First-principles data

formula  space group  functional  density of states at the Fermi level [per eV per atom]
MnSn$_{2}$S$_{4}$  Cmmm  r²SCAN  0.45
PdGaAl  F-43m  r²SCAN  0.35